Calculated properties

Compound; Symmetry; Case; Functional; Magnetic moment per atom [Bohr magnetons per atom]
GeCr2VSe6; #146; -; DFT-HSE06; 0.71
TaNb2Co9(0001) surface; #166; 18.5 Å film; DFT-HSE06; 0.67
WMoGe4; -; slab model of the (110) surface, about 9 Å thick, with V for the outermost Mo; HSE12; 0.32
Co4Cu; -; slab model of the (110) surface, about 12 Å thick ({210} on the underlying cubic axes), with Pt for the outermost Co; DFT-PBEsol; 1.19
MnSb2(111) surface; #205; 11.2 Å film; MS-PBEl; 1.07
MnAlSi(110) surface; #107; 8.5 Å film; optPBE-vdW; 0.33
RhNi3; I4/mmm; (100) surface, 5.3 Å film; vdW-DF2; 0.65
Fe6CoNi5Pt2; #38; -; EV93; 1.58